Computed values

Within ωB97M-V//ωB97X-D3(BJ), gaseous SeH(NiPr2) (name: (diisopropylamido)hydridoselenium) is found to have a Se 4p share of the extra electron's orbital in the fragmented anion of 96 % and a root-mean-square radius of the extra electron's orbital in the fragmented anion of 1.7 Å.